YbSe2 [P4/nmm, tetragonal] was studied in DFT-r2SCAN, where its ρ equals 8.06 g/cm^3, its E_compound − E_competing phases equals 40 meV per atom, its E_coh equals 3.93 eV atom⁻¹ and its electronic DOS g(EF) equals 1.48 per eV per atom.